## Zr₂TiS₃H₃Br₃ (Cm)
mTASK results
mean electron effective mass: 1.83 m_e

## LiAg₂Ga₃O₆ (C2/m)
HSE06 results
volume: 11.7 Å³/atom

## Li2MgZnH6 (R3)
MACE-MPA-0 (machine-learned potential) results
volume: 9.4 Å³/atom

## Mo₂SnN (R3m)
PET-OMat-S (machine-learned potential) results
volume: 14.9 Å³/atom

## ordered Mg₀.₅Zn₀.₅Hf₀.₅Ti₀.₅N₂ (P2/m), (001) in-plane biaxial strain of +2.4%, no out-of-plane cell relaxation
HSE06 results
theoretical smallest direct gap: 1.843 eV

## L12 CrPt3 (Pm-3m), +1.5% biaxial strain in the (001) plane
PBEsol results
net magnetic moment: 0.66 μB/atom
observed: unstrained CrPt3 (Cu3Au type, Pm-3m): saturation moment per atom 0.545 μB (0 K, ordered state)

## Cd5MgS4Se2 (Pmm2)
PBEsol results
remark: without LO-TO splitting
highest zone-center phonon frequency: 333 cm-1

## Cd₆HgSe₃Te₄ (R3m)
r2SCAN results
lowest optical phonon at the zone centre (negative if imaginary): 15.16 cm⁻¹
mean lattice thermal conductivity at 300 K: 1.838 W/(m K)
lattice thermal conductivity across the c axis at 300 K: 1.984 W/(m K)
lattice thermal conductivity along the c axis at 300 K: 1.545 W/(m K)
mean lattice thermal conductivity at 300 K with a single isotope of each element: 1.852 W/(m K)